formula; symmetry; functional; remark; result
Mg3Ga2; R-3c, No. 167; DFT-r2SCAN; -; E_form -0.08 eV per atom
LaYAg2Sb4; P4mm, No. 99; r²SCAN+rVV10; -; "ω_p 4.37 eV; root-mean-square Fermi velocity 8.31 ×10⁵ m/s; resistivity–mean free path product (ρλ) 25.2 ×10⁻¹⁶ Ω m²; ħω_p,min 1.46 eV; maximum plasma frequency 5.25 eV; ρ_0λ along the best axis 18.0 ×10⁻¹⁶ Ω m²"
TiTa; P4/nmm, No. 129; DFT-r2SCAN; -; "shortest Ta–Ta distance 2.83 Å; d_NN(Ti–Ta) 2.85 Å"
Te; R-3m; r²SCAN+rVV10; -; D(E_F) 0.54 per eV per atom
AgPdCl2F4; P-1, No. 2; DFT-r2SCAN; -; "rigidity modulus 12.4 GPa; Young's modulus 33.5 GPa; Poisson's ratio σ 0.35; calculated density 4.69 g/cm^3; bulk modulus B 31.7 GPa; A_U 4.4"
LiTa6O15; Pmc21; DFT-r2SCAN; -; "rigidity modulus 81.1 GPa; Young's modulus 211 GPa; Poisson's ratio σ 0.30; calculated density 7.57 g/cm^3; bulk modulus B 177 GPa; A_U 2.0"
CsNiCr2O8; P-1, No. 2; r²SCAN+U; -; "electron m* at 6° relative to the a axis 4.1 mₑ; electron effective mass at 6° from the normal to the ac plane 18 mₑ"
ZrRu2; Fd-3m; DFT-r2SCAN; -; "ω_p 2.52 eV; root-mean-square Fermi velocity 1.79 ×10⁵ m/s; resistivity–mean free path product (ρλ) 15.2 ×10⁻¹⁶ Ω m²"
Y2PdZn2; C2/m, No. 12; DFT-r2SCAN; metallic, and in good metals electrons carry most of the heat; "Pugh's ratio B/G 3.72; speed of sound (longitudinal) 4.05 km/s; transverse acoustic velocity 1.80 km/s; mean acoustic wave velocity 2.03 km/s; Debye temperature 219 K; theoretical minimum κ_L 0.56 W m⁻¹ K⁻¹"
La6Ru2Sn; C2/m; DFT-r2SCAN; -; E_form -0.41 eV per atom
Ag4I2BrCl; I-42m; r²SCAN + spin-orbit coupling; -; r2SCAN gap with SOC 1.64 eV
CsVF6; R-3m, No. 166; DFT-r2SCAN; -; "E_hull 11 meV per atom; atomization energy per atom 4.43 eV per atom; calculated density 3.50 g/cm^3"